Relaxed structures from a DFT study of Ni on Ga's site at the perfect screw dislocation in GaP (F-43m)

They can include metastable forms and reference structures, such as a clean host or a free molecule. Learned potentials proposed many of the starting structures, and made any amorphous part.

The defect in the dipole's cell (Ga287NiP288, net moment 3 μB), relaxed in r2SCAN:
576
Lattice="20.4179 -18.8984 1.9269 19.8643 18.8984 -1.9277 0 0 15.4207" pbc="T T T"
Ga 28.942 9.836 -0.94
P 13.324 8.985 -0.709
P 26.701 9.098 -0.728
Ga 13.31 6.628 -0.643
Ga 24.445 13.031 -0.573
P 17.796 5.893 -0.48
P 24.481 5.945 -0.541
Ga 20.009 6.724 -0.452
Ga 15.559 9.781 -0.549
Ga 22.201 9.859 -0.535
P 15.538 12.143 -0.535
P 22.219 12.222 -0.484
P 19.959 9.09 -0.424
Ga 17.765 12.929 -0.435
Ga 17.825 3.535 -0.338
P 17.737 15.299 -0.302
Ga 19.943 16.131 -0.283
Ga 39.157 0.382 0.024
P 19.873 18.487 -0.028
Ga 5.565 0.459 0.097
Ga 28.857 0.523 0.232
P 24.703 -3.513 0.378
Ga 13.575 -2.841 0.368
P 5.476 2.806 0.37
Ga 34.588 3.467 0.409
Ga 26.928 -2.698 0.466
P 32.366 2.629 0.565
Ga 7.702 3.556 0.609
Ga 11.348 -6.053 0.742
P 11.393 -3.735 0.662
P 7.703 5.927 0.712
P 29.224 -6.676 0.814
Ga 30.077 6.684 0.866
P 30.08 9.048 0.941
Ga 9.935 6.672 1.029
P 9.943 9.038 0.95
P 9.087 -6.701 1.071
Ga 31.443 -5.905 1.157
P 31.421 -3.51 1.249
Ga 27.83 3.673 1.243
P 27.824 6.003 1.167
Ga 12.185 9.783 1.166
Ga 25.583 9.883 1.237
P 12.243 2.686 1.296
P 14.449 5.87 1.326
P 25.587 12.249 1.308
Ga 16.678 6.687 1.424
Ga 23.361 6.729 1.394
P 16.753 9.052 1.374
P 23.353 9.09 1.365
Ni 18.879 9.829 1.419
Ga 14.409 12.929 1.375
P 4.552 -3.503 1.52
Ga 33.668 -2.811 1.525
Ga 6.765 -2.665 1.452
P 10.305 -0.55 1.503
P 25.626 2.799 1.52
Ga 14.461 3.503 1.471
P 21.139 5.924 1.47
P 18.871 12.085 1.471
Ga 21.069 12.971 1.464
P 18.949 2.745 1.623
Ga 21.161 3.564 1.609
P 21.052 15.339 1.617
P 33.525 -0.46 1.828
Ga 12.443 0.358 1.845
Ga 25.587 0.428 1.828
P 16.823 -0.432 1.95
P 23.406 -0.377 1.912
Ga 2.199 0.418 1.926
Ga 19.028 0.391 1.9
Ga 35.772 0.354 1.929
P 6.686 -0.325 2.005
P 19.226 -16.159 2.201
Ga 21.441 -15.339 2.217
P 21.335 -3.546 2.203
Ga 16.885 -2.79 2.19
Ga 23.548 -2.725 2.242
P 19.146 -6.716 2.349
P 14.672 -3.604 2.314
P 35.73 2.703 2.29
Ga 4.362 3.585 2.31
P 21.416 -12.979 2.35
Ga 16.936 -12.252 2.393
Ga 23.639 -12.173 2.424
P 16.931 -9.887 2.444
Ga 19.156 -9.078 2.397
Ga 14.682 -5.964 2.443
Ga 21.368 -5.905 2.354
P 14.709 -13.061 2.488
P 23.637 -9.809 2.452
P 25.866 -6.638 2.511
P 28.129 -3.483 2.526
Ga 10.197 -2.8 2.499
Ga 25.863 -9.001 2.582
P 8.827 2.886 2.622
Ga 31.218 3.494 2.625
Ga 12.456 -9.11 2.652
P 12.46 -6.753 2.667
Ga 28.106 -5.86 2.686
P 31.22 5.865 2.723
Ga 8.744 0.564 2.896
Ga 28.884 0.563 2.851
Ga 28.946 9.853 2.918
P 11.082 5.873 3.022
P 32.603 -6.758 3.079
Ga 7.961 -5.864 3.058
P 28.965 2.883 3.124
Ga 11.08 3.5 3.121
Ga 26.707 6.739 3.144
P 13.316 9.018 3.137
P 26.707 9.099 3.138
P 7.987 -3.486 3.219
Ga 30.339 -2.801 3.247
Ga 13.313 6.652 3.212
P 24.482 5.95 3.316
P 19.956 9.086 3.261
Ga 15.559 9.796 3.266
Ga 22.2 9.855 3.295
P 15.527 12.157 3.315
Ga 24.444 13.023 3.274
P 34.815 -3.609 3.431
Ga 24.502 3.591 3.436
P 17.792 5.884 3.371
Ga 20.006 6.721 3.377
P 22.218 12.217 3.364
Ga 17.758 12.945 3.383
Ga 3.403 -2.734 3.505
P 15.591 2.705 3.456
Ga 17.813 3.522 3.516
P 17.72 15.313 3.544
Ga 37.029 -2.798 3.557
P 22.287 2.78 3.552
Ga 19.93 16.138 3.575
P 26.826 -0.324 3.742
P 3.263 -0.385 3.835
P 20.149 -0.404 3.848
P 36.965 -0.439 3.797
Ga 15.63 0.358 3.818
Ga 22.339 0.425 3.821
Ga 39.17 0.385 3.846
P 19.846 18.495 3.839
P 13.383 -0.457 3.918
Ga 5.445 0.423 3.918
Ga 32.583 0.353 3.901
P 22.566 -16.125 4.122
P 18.008 -3.58 4.13
Ga 20.22 -2.759 4.103
Ga 18.089 -15.383 4.158
P 24.695 -3.498 4.229
Ga 13.524 -2.808 4.221
P 30.444 -0.553 4.244
P 5.487 2.796 4.227
P 18.066 -13.02 4.3
Ga 20.29 -12.208 4.286
P 20.282 -9.845 4.326
P 22.5 -6.673 4.306
Ga 18.03 -5.94 4.271
Ga 26.908 -2.663 4.295
Ga 34.595 3.492 4.28
P 24.761 -12.954 4.357
Ga 15.813 -9.11 4.389
Ga 22.509 -9.036 4.364
P 15.81 -6.749 4.355
Ga 24.726 -5.862 4.395
Ga 13.59 -12.27 4.46
Ga 26.986 -12.166 4.528
P 13.59 -9.912 4.53
P 26.987 -9.808 4.533
P 11.278 -3.509 4.497
P 32.379 2.678 4.452
Ga 7.691 3.672 4.505
Ga 11.298 -5.905 4.59
P 7.687 6.003 4.58
P 29.231 -6.7 4.673
Ga 30.072 6.67 4.714
Ga 29.224 -9.06 4.753
P 9.951 9.049 4.805
P 30.077 9.037 4.789
P 9.079 -6.676 4.933
Ga 9.941 6.685 4.883
Ga 31.493 -6.054 5.002
P 27.84 5.927 5.033
P 31.536 -3.735 5.084
Ga 27.84 3.556 5.137
Ga 12.192 9.791 5.051
Ga 25.568 9.889 5.086
P 12.226 2.632 5.18
P 14.435 5.841 5.178
Ga 23.354 6.726 5.249
P 16.66 9.015 5.22
P 23.339 9.086 5.213
Ga 18.887 9.819 5.243
P 25.571 12.246 5.166
Ga 14.41 12.927 5.243
Ga 6.785 -2.701 5.279
Ga 14.447 3.472 5.334
P 21.131 5.931 5.316
Ga 16.662 6.652 5.275
P 18.874 12.182 5.314
Ga 21.095 12.995 5.314
P 4.56 -3.516 5.367
Ga 33.719 -2.845 5.378
P 25.615 2.808 5.376
Ga 8.716 0.522 5.514
P 18.947 2.744 5.473
Ga 21.158 3.569 5.453
P 21.069 15.357 5.463
Ga 25.705 0.461 5.649
P 33.782 -0.489 5.701
P 16.819 -0.44 5.745
Ga 19.014 0.388 5.723
P 6.578 -0.374 5.793
P 23.487 -0.363 5.764
Ga 2.19 0.419 5.812
Ga 35.933 0.36 5.788
Ga 12.352 0.318 5.914
Ga 16.877 -2.794 6.029
P 19.226 -16.16 6.05
Ga 21.441 -15.344 6.066
P 14.665 -3.612 6.138
P 21.347 -3.537 6.065
Ga 23.562 -2.712 6.104
P 35.758 2.702 6.14
Ga 4.359 3.585 6.149
P 21.418 -12.983 6.203
P 19.151 -6.71 6.21
Ga 21.374 -5.899 6.213
Ga 16.941 -12.241 6.252
Ga 23.64 -12.175 6.278
P 16.935 -9.879 6.305
P 23.633 -9.814 6.306
Ga 19.16 -9.072 6.255
Ga 14.679 -5.972 6.283
P 14.716 -13.043 6.354
Ga 25.863 -9.022 6.432
P 25.854 -6.659 6.36
P 28.089 -3.514 6.351
P 8.821 2.761 6.412
Ga 12.451 -9.116 6.473
P 12.451 -6.755 6.462
Ga 28.086 -5.877 6.529
P 30.431 -0.571 6.548
Ga 31.181 3.502 6.507
Ga 10.194 -2.895 6.567
P 31.205 5.87 6.584
Ga 28.939 9.836 6.77
Ga 7.941 -5.877 6.926
Ga 30.338 -2.896 6.89
P 10.29 -0.571 6.908
P 11.067 5.866 6.873
P 32.599 -6.75 6.992
P 28.961 2.764 7.045
Ga 11.04 3.499 6.95
Ga 26.699 6.745 6.971
P 13.315 8.984 6.996
P 26.696 9.098 6.978
P 7.946 -3.514 7.106
Ga 13.308 6.625 7.065
Ga 15.539 9.786 7.137
Ga 24.448 13.033 7.137
P 17.796 5.89 7.229
P 24.479 5.945 7.168
Ga 20.017 6.7 7.242
P 20.005 9.059 7.194
Ga 22.229 9.864 7.162
P 15.535 12.146 7.172
P 22.222 12.227 7.222
P 34.81 -3.613 7.318
P 15.615 2.71 7.317
Ga 24.495 3.585 7.307
Ga 17.755 12.953 7.254
Ga 37.022 -2.801 7.425
Ga 3.42 -2.717 7.353
P 22.277 2.782 7.403
Ga 17.825 3.533 7.37
P 17.733 15.313 7.399
Ga 19.944 16.135 7.426
Ga 32.494 0.316 7.542
Ga 22.329 0.425 7.645
P 3.348 -0.367 7.694
P 20.122 -0.4 7.691
P 26.719 -0.371 7.664
P 36.962 -0.446 7.712
Ga 15.79 0.367 7.669
Ga 39.157 0.384 7.734
P 19.873 18.49 7.681
P 13.64 -0.486 7.755
Ga 5.564 0.459 7.807
Ga 28.857 0.523 7.943
P 22.559 -16.122 7.98
Ga 18.103 -15.372 8.014
P 17.992 -3.574 7.982
Ga 20.207 -2.755 7.954
Ga 20.295 -12.206 8.139
Ga 18.02 -5.935 8.126
P 24.703 -3.512 8.089
Ga 13.575 -2.842 8.078
P 5.476 2.806 8.08
Ga 34.588 3.468 8.119
P 18.074 -13.014 8.154
P 24.763 -12.952 8.215
P 20.286 -9.845 8.181
Ga 15.803 -9.104 8.245
Ga 22.511 -9.038 8.22
P 15.797 -6.741 8.212
P 22.501 -6.677 8.163
Ga 26.928 -2.697 8.177
Ga 13.577 -12.255 8.319
Ga 24.727 -5.872 8.25
P 32.366 2.629 8.275
Ga 7.701 3.556 8.319
Ga 26.983 -12.147 8.412
P 13.57 -9.886 8.385
P 26.99 -9.79 8.4
P 11.393 -3.735 8.372
P 7.702 5.927 8.422
P 29.225 -6.676 8.524
Ga 11.347 -6.054 8.452
Ga 29.234 -9.046 8.61
Ga 30.077 6.684 8.576
Ga 9.934 6.671 8.739
P 9.941 9.038 8.661
P 30.077 9.048 8.651
P 9.086 -6.702 8.781
Ga 31.445 -5.905 8.866
P 27.823 6.004 8.877
Ga 12.182 9.783 8.877
Ga 25.586 9.884 8.949
P 31.422 -3.51 8.959
P 12.238 2.679 9.005
Ga 27.829 3.673 8.953
P 14.439 5.858 9.037
P 25.589 12.25 9.019
Ga 16.665 6.657 9.134
Ga 23.362 6.729 9.104
P 16.658 9.018 9.085
P 23.355 9.09 9.076
Ga 18.88 9.825 9.131
Ga 14.408 12.93 9.086
P 4.554 -3.5 9.229
Ga 33.668 -2.81 9.234
Ga 6.766 -2.664 9.161
P 10.303 -0.553 9.213
P 25.625 2.8 9.23
Ga 14.454 3.495 9.181
P 21.139 5.922 9.18
P 18.871 12.184 9.179
Ga 21.092 12.993 9.175
P 18.948 2.743 9.334
Ga 21.161 3.562 9.318
P 21.059 15.351 9.327
P 33.526 -0.459 9.538
Ga 25.586 0.428 9.539
P 23.404 -0.374 9.623
Ga 2.199 0.42 9.636
Ga 12.441 0.354 9.556
Ga 19.027 0.39 9.61
Ga 35.773 0.355 9.638
P 16.823 -0.433 9.66
P 6.686 -0.325 9.715
P 19.226 -16.158 9.911
Ga 21.441 -15.338 9.927
P 21.335 -3.545 9.913
Ga 16.885 -2.79 9.9
P 14.672 -3.605 10.025
Ga 23.548 -2.723 9.952
P 35.73 2.704 10
Ga 4.362 3.586 10.02
P 21.417 -12.978 10.06
Ga 16.936 -12.251 10.104
Ga 23.639 -12.172 10.133
Ga 19.156 -9.078 10.107
P 19.146 -6.716 10.06
Ga 21.368 -5.905 10.065
P 14.709 -13.06 10.198
P 16.93 -9.887 10.155
P 23.638 -9.809 10.162
P 25.866 -6.638 10.221
Ga 14.682 -5.964 10.153
P 28.129 -3.483 10.237
Ga 10.196 -2.801 10.209
Ga 25.865 -9.001 10.291
P 8.826 2.886 10.333
Ga 31.218 3.494 10.336
Ga 12.454 -9.11 10.362
P 12.459 -6.754 10.377
Ga 28.107 -5.86 10.396
P 31.22 5.864 10.433
Ga 8.744 0.564 10.606
Ga 28.885 0.563 10.561
Ga 28.945 9.853 10.63
P 11.08 5.871 10.733
P 32.603 -6.758 10.789
Ga 7.962 -5.863 10.769
P 28.964 2.883 10.835
Ga 11.079 3.499 10.831
P 7.986 -3.486 10.929
Ga 13.309 6.65 10.925
Ga 26.707 6.74 10.855
P 13.302 9.017 10.856
P 26.705 9.101 10.852
Ga 30.34 -2.801 10.957
P 24.481 5.952 11.028
Ga 15.534 9.797 10.998
Ga 22.227 9.857 11.021
P 15.524 12.159 11.029
Ga 24.447 13.025 10.986
P 34.815 -3.609 11.141
Ga 24.501 3.592 11.148
P 17.789 5.879 11.085
Ga 20.011 6.693 11.101
P 20.003 9.052 11.066
P 22.222 12.218 11.077
Ga 17.747 12.96 11.117
Ga 3.407 -2.725 11.215
P 15.589 2.703 11.167
Ga 17.811 3.519 11.227
Ga 37.028 -2.795 11.267
P 22.284 2.786 11.267
P 17.719 15.321 11.259
Ga 19.932 16.14 11.287
P 3.266 -0.379 11.545
P 36.965 -0.438 11.507
P 26.826 -0.325 11.452
Ga 15.63 0.357 11.529
Ga 22.338 0.428 11.533
P 19.847 18.496 11.55
P 13.383 -0.459 11.629
P 20.148 -0.403 11.559
Ga 5.447 0.427 11.629
Ga 32.583 0.352 11.612
Ga 39.17 0.386 11.557
P 22.566 -16.123 11.832
P 18.008 -3.58 11.841
Ga 20.22 -2.759 11.814
Ga 18.089 -15.382 11.868
P 24.694 -3.498 11.939
Ga 13.524 -2.809 11.932
P 5.488 2.798 11.937
P 18.066 -13.019 12.01
Ga 20.29 -12.208 11.996
P 20.283 -9.845 12.036
P 22.5 -6.672 12.017
Ga 18.03 -5.94 11.982
Ga 26.908 -2.663 12.006
P 30.444 -0.553 11.954
Ga 34.596 3.491 11.991
P 24.76 -12.953 12.067
Ga 15.812 -9.11 12.099
Ga 22.509 -9.036 12.074
P 15.81 -6.749 12.066
Ga 24.726 -5.862 12.105
Ga 13.59 -12.271 12.171
Ga 26.985 -12.166 12.239
P 13.589 -9.913 12.24
P 26.987 -9.808 12.243
P 11.277 -3.51 12.208
P 32.379 2.678 12.162
Ga 7.691 3.673 12.215
Ga 11.298 -5.905 12.301
P 7.686 6.004 12.291
P 29.231 -6.7 12.383
Ga 30.072 6.67 12.424
Ga 29.224 -9.061 12.464
P 9.947 9.048 12.521
P 30.078 9.037 12.5
P 9.079 -6.676 12.644
Ga 9.94 6.685 12.595
Ga 31.493 -6.055 12.714
P 27.84 5.927 12.743
P 31.536 -3.736 12.794
Ga 27.84 3.556 12.848
Ga 12.187 9.79 12.769
Ga 25.57 9.889 12.807
P 12.226 2.632 12.89
P 14.434 5.841 12.889
P 16.659 9.016 12.94
P 23.342 9.086 12.94
P 25.572 12.246 12.879
Ga 6.785 -2.7 12.99
Ga 14.447 3.472 13.044
P 21.131 5.934 13.043
Ga 16.661 6.653 12.99
Ga 23.355 6.727 12.963
Ga 18.887 9.818 13.014
P 18.875 12.181 13.033
Ga 14.408 12.924 12.959
Ga 21.096 12.994 13.029
P 4.561 -3.514 13.078
Ga 33.719 -2.846 13.089
P 25.615 2.808 13.086
Ga 8.717 0.523 13.224
P 18.946 2.745 13.185
Ga 21.157 3.571 13.175
P 21.07 15.356 13.175
P 33.782 -0.49 13.412
Ga 19.014 0.389 13.434
Ga 25.705 0.461 13.359
P 6.579 -0.373 13.503
P 16.819 -0.439 13.456
P 23.487 -0.362 13.474
Ga 2.191 0.42 13.523
Ga 35.935 0.356 13.5
Ga 12.352 0.318 13.624
Ga 16.877 -2.793 13.74
P 19.226 -16.159 13.761
Ga 21.44 -15.343 13.777
P 14.665 -3.612 13.848
P 21.346 -3.537 13.776
Ga 23.561 -2.712 13.814
P 21.418 -12.983 13.914
P 19.151 -6.71 13.92
Ga 21.374 -5.899 13.923
P 35.759 2.699 13.852
Ga 4.359 3.585 13.86
Ga 16.941 -12.242 13.963
Ga 23.64 -12.175 13.989
P 16.935 -9.879 14.015
P 23.633 -9.814 14.016
Ga 19.16 -9.072 13.965
Ga 14.679 -5.972 13.994
P 14.717 -13.044 14.065
Ga 25.862 -9.023 14.142
P 25.854 -6.66 14.07
P 28.089 -3.514 14.061
P 8.823 2.762 14.123
Ga 12.452 -9.115 14.183
P 12.451 -6.755 14.173
Ga 28.086 -5.877 14.24
Ga 31.181 3.502 14.217
Ga 10.195 -2.895 14.277
P 30.431 -0.571 14.258
P 31.205 5.87 14.294
Ga 7.941 -5.876 14.638
Ga 30.338 -2.896 14.6
P 10.29 -0.57 14.619
P 11.069 5.867 14.584
P 32.597 -6.751 14.705
Ga 11.042 3.501 14.661
Ga 26.7 6.745 14.682
P 7.946 -3.513 14.816
P 28.962 2.764 14.755
P 34.81 -3.615 15.031
P 15.615 2.711 15.028
Ga 24.497 3.585 15.018
Ga 37.023 -2.808 15.142
Ga 3.42 -2.718 15.064
P 22.279 2.781 15.117
Ga 32.494 0.316 15.252
P 36.964 -0.451 15.427
P 3.348 -0.368 15.404
P 20.122 -0.399 15.401
P 26.719 -0.372 15.374
Ga 15.79 0.368 15.38
Ga 22.329 0.424 15.357
P 13.64 -0.484 15.466
P 22.559 -16.122 15.69
Ga 18.103 -15.373 15.724
P 17.992 -3.574 15.693
Ga 20.207 -2.755 15.664
Ga 20.295 -12.206 15.85
Ga 18.021 -5.935 15.836
P 18.074 -13.015 15.865
P 24.762 -12.952 15.925
P 20.286 -9.845 15.891
Ga 22.51 -9.038 15.93
P 15.797 -6.74 15.922
P 22.501 -6.677 15.873
Ga 13.577 -12.255 16.029
Ga 15.804 -9.104 15.956
Ga 24.727 -5.873 15.96
Ga 26.982 -12.147 16.123
P 13.571 -9.886 16.096
P 26.987 -9.79 16.111
Ga 29.23 -9.046 16.322
